DFT results

CuBS2(110) surface (I-42d, #122)
functional: band alignment (HSE06, as a correction to r2SCAN+rVV10)
HSE06 driving force for photocatalytic H₂ evolution at pH 7: 0.87 eV
OER driving force of photogenerated holes at pH 7 from HSE06: 0.64 eV
HSE06 limiting driving force for water splitting at pH 7 on the most stable surface: 0.64 eV